DFT results

Task: estimate the r²SCAN result for an In atom (neighbours O at 2.03, 2.08, 2.09, 2.17 and 2.36 Å; nearest metal Zn at 3.03 Å; 2.63 Å from the defect) at interstitial H (charge +1; as a hydroxyl; nearest metals Ga at 2.3 Å, Zn at 2.5 Å, In at 2.6 Å, Ga at 2.8 Å and Zn at 3.4 Å) in amorphous InGaZnO4 of low density (5.24 g/cm³) (remark: not checked against measurements; a learned potential made the glass; includes a lasting rearrangement of the glass; without the cell's charged background, about 0.2 eV higher per unit of positive charge; with the core hole its sign may differ).
Answer: In 1s XPS binding energy shift (initial-state approximation) referenced to the mean of all In sites in the defect-free film 0.01 eV and defect-induced initial-state shift in the In 1s binding energy of the same atom 0.34 eV